Calculated properties

binary-encounter-Bethe (BEB) theory on G0W0 levels//ωB97X-D3(BJ) run on gaseous In(SH)2, name: bis(sulfanyl)indium (remark: not checked against measurements) finished: total EI cross section (70 eV) = 13.2 Å², total EI cross section (100 eV) = 12.4 Å², total EI cross section (200 eV) = 9.57 Å², total EI cross section (500 eV) = 5.57 Å², total EI cross section (1000 eV) = 3.38 Å²
binary-encounter-Bethe (BEB) theory on G0W0 levels//ωB97X-D3(BJ) run on gaseous Y(iPr)Cl2, name: dichloro(isopropyl)yttrium (remark: not checked against measurements) finished: total EI cross section (70 eV) = 20.7 Å², total EI cross section (100 eV) = 19.8 Å², total EI cross section (200 eV) = 15.3 Å², total EI cross section (500 eV) = 8.77 Å², total EI cross section (1000 eV) = 5.27 Å²
binary-encounter-Bethe (BEB) theory on G0W0 levels//ωB97X-D3(BJ) run on gaseous IrH2, name: iridium dihydride (remark: not checked against measurements) finished: total EI cross section (70 eV) = 8.92 Å², total EI cross section (100 eV) = 8.50 Å², total EI cross section (200 eV) = 6.65 Å², total EI cross section (500 eV) = 3.89 Å², total EI cross section (1000 eV) = 2.35 Å²